Simulation summary

Task: estimate the DFT-r2SCAN result for ScTaB4 in No. 191.
Answer: D_calc 7.893 g cm⁻³, nearest-neighbor distance averaged over all atoms 2.012 Å, a 3.083 Å, cell length c 6.878 Å and ⟨dNN⟩ (Ta site, 12-fold coordination) 2.446 Å

Q: What does r²SCAN+D3(BJ) give for TiPtS2Se2 in No. 164?
A: The D_calc is 6.247 g cm⁻³, the nearest-neighbor distance averaged over all atoms is 2.470 Å, the a is 3.569 Å, the cell length c is 11.21 Å and the ⟨dNN⟩ (Ti site, 6-fold coordination) is 2.458 Å.

Q: What does DFT-r2SCAN give for ZnMg3SeS3 in No. 25?
A: The D_calc is 2.862 g cm⁻³, the nearest-neighbor distance averaged over all atoms is 2.411 Å, the a is 4.010 Å, the unit-cell edge length b is 7.986 Å, the cell length c is 5.678 Å and the average distance d_avg from S to the 4 nearest atoms is 2.436 Å.

Q: What does DFT-r2SCAN give for half-Heusler ScPtSb (-2% equibiaxial strain in (110))?
A: The D_calc is 9.592 g cm⁻³, the nearest-neighbor distance averaged over all atoms is 2.708 Å, the distance from scandium to the closest atom in its first coordination shell is 2.706 Å, the d_max from Sc to its first coordination shell is 2.755 Å and the perpendicular strain ε⊥ along the (110) normal is 1.570 %.

Task: estimate the DFT-r2SCAN result for MgHg3S2Te2 in Amm2.
Answer: D_calc 6.571 g cm⁻³, nearest-neighbor distance averaged over all atoms 2.615 Å, a 4.421 Å, unit-cell edge length b 8.800 Å, cell length c 12.28 Å and ⟨dNN⟩ (Mg site, 4-fold coordination) 2.642 Å

Task: estimate the DFT-r2SCAN result for V2Ir3Si in No. 123.
Answer: D_calc 14.58 g cm⁻³, nearest-neighbor distance averaged over all atoms 2.567 Å, a 2.773 Å, cell length c 10.47 Å and ⟨dNN⟩ (Si site, 12-fold coordination) 2.575 Å

Q: What does DFT-HSE06 give for PbCdSSe in No. 186?
A: The D_calc is 5.529 g cm⁻³, the nearest-neighbor distance averaged over all atoms is 2.663 Å, the a is 4.377 Å, the cell length c is 15.59 Å and the ⟨dNN⟩ (Pb site, 4-fold coordination) is 2.886 Å.

Task: estimate the DFT-r2SCAN result for CdZn5S6 in No. 115.
Answer: D_calc 4.274 g cm⁻³, nearest-neighbor distance averaged over all atoms 2.354 Å, a 3.854 Å, cell length c 16.52 Å and ⟨dNN⟩ (S site, 4-fold coordination) 2.370 Å

Q: What does DFT-r2SCAN give for BeCdSi2Bi4 in No. 82?
A: The D_calc is 6.923 g cm⁻³, the nearest-neighbor distance averaged over all atoms is 2.638 Å, the a is 6.260 Å, the cell length c is 12.41 Å and the ⟨dNN⟩ (Si site, 4-fold coordination) is 2.708 Å.

Task: estimate the DFT-r2SCAN result for ZrTaW2Si2 in No. 42.
Answer: D_calc 12.21 g cm⁻³, nearest-neighbor distance averaged over all atoms 2.590 Å, a 5.082 Å, unit-cell edge length b 8.770 Å, cell length c 8.496 Å and ⟨dNN⟩ (Zr site, 15-fold coordination) 3.004 Å

Task: estimate the DFT-r2SCAN result for MgLu3O in No. 221.
Answer: D_calc 9.136 g cm⁻³, nearest-neighbor distance averaged over all atoms 2.536 Å, a 4.684 Å and ⟨dNN⟩ (Lu site, 2-fold coordination) 2.342 Å

Task: estimate the DFT-r2SCAN result for Cu2Hg2Ga2TeS5 in P1.
Answer: D_calc 5.949 g cm⁻³, nearest-neighbor distance averaged over all atoms 2.348 Å, a 6.860 Å, unit-cell edge length b 6.898 Å, cell length c 6.944 Å and ⟨dNN⟩ (Ga site, 4-fold coordination) 2.366 Å

Q: What does DFT-r2SCAN give for MnPt5 in No. 65?
A: The D_calc is 18.89 g cm⁻³, the nearest-neighbor distance averaged over all atoms is 2.740 Å, the a is 3.905 Å, the unit-cell edge length b is 11.84 Å, the cell length c is 3.918 Å and the ⟨dNN⟩ (Pt site, 12-fold coordination) is 2.778 Å.

Task: estimate the DFT-PBEsol result for Ca2Cu2SiGe in No. 187.
Answer: D_calc 4.331 g cm⁻³, nearest-neighbor distance averaged over all atoms 2.608 Å, a 4.082 Å, cell length c 8.181 Å and ⟨dNN⟩ (Cu site, 3-fold coordination) 2.357 Å

Task: estimate the DFT-r2SCAN result for PdInSn in No. 216.
Answer: D_calc 8.510 g cm⁻³, nearest-neighbor distance averaged over all atoms 2.782 Å, a 6.426 Å and ⟨dNN⟩ (In site, 4-fold coordination) 2.782 Å

Q: What does DFT-r2SCAN give for MgScCu4 in No. 216?
A: The D_calc is 6.259 g cm⁻³, the nearest-neighbor distance averaged over all atoms is 2.611 Å, the a is 7.002 Å and the ⟨dNN⟩ (Sc site, 16-fold coordination) is 2.936 Å.

Q: What does DFT-r2SCAN give for Pb6MgSe7 in No. 139?
A: The D_calc is 7.568 g cm⁻³, the nearest-neighbor distance averaged over all atoms is 2.909 Å, the a is 4.333 Å, the cell length c is 42.55 Å and the ⟨dNN⟩ (Mg site, 6-fold coordination) is 2.939 Å.

Task: estimate the DFT-r2SCAN result for RbLi2AsBr6 in No. 148.
Answer: D_calc 3.329 g cm⁻³, nearest-neighbor distance averaged over all atoms 2.751 Å, a 6.771 Å, cell length c 24.64 Å and ⟨dNN⟩ (As site, 6-fold coordination) 2.663 Å

Task: estimate the DFT-r2SCAN result for Ca2Sb in No. 129.
Answer: D_calc 3.562 g cm⁻³, nearest-neighbor distance averaged over all atoms 3.205 Å, a 4.735 Å, cell length c 8.397 Å and mean radius of the first coordination shell around the calcium site 3.330 Å
In the lab, Ca2Sb (I4mm) shows a density of 3.65 g/cm³ (single crystal).

Task: estimate the DFT-r2SCAN result for SrCaSn in No. 216.
Answer: D_calc 3.465 g cm⁻³, nearest-neighbor distance averaged over all atoms 3.372 Å, a 7.788 Å and ⟨dNN⟩ (Sn site, 8-fold coordination) 3.372 Å

Task: estimate the DFT-r2SCAN result for PbCdSe2 in P4/nmm.
Answer: D_calc 7.489 g cm⁻³, nearest-neighbor distance averaged over all atoms 2.784 Å, a 4.260 Å, cell length c 11.67 Å and ⟨dNN⟩ (Cd site, 6-fold coordination) 2.922 Å

Q: What does DFT-r2SCAN give for TiTaZn4 in No. 123?
A: The D_calc is 9.134 g cm⁻³, the nearest-neighbor distance averaged over all atoms is 2.671 Å, the a is 2.840 Å, the cell length c is 11.05 Å and the ⟨dNN⟩ (Ta site, 12-fold coordination) is 2.822 Å.

Q: What does DFT-r2SCAN give for lanthanum(III) selenide (La2Se3) in No. 15?
A: The D_calc is 4.901 g cm⁻³, the nearest-neighbor distance averaged over all atoms is 2.976 Å, the a is 7.781 Å, the unit-cell edge length b is 12.68 Å, the cell length c is 7.498 Å and the lattice parameter β (conventional cell) is 109.5 degrees.
Experimentally, La2Se3 (cubic, I-43d) has a density of 6.15 g/cm³ (theoretical density).

Task: estimate the DFT-PBEsol result for WC-type vanadium nitride.
Answer: D_calc 6.468 g cm⁻³, nearest-neighbor distance averaged over all atoms 2.041 Å, a 2.710 Å, cell length c 2.621 Å and average distance d_avg from V to the 6 nearest atoms 2.041 Å
When VN (face-centred cubic, Fm-3m) is measured, the density is 6.13 g/cm³.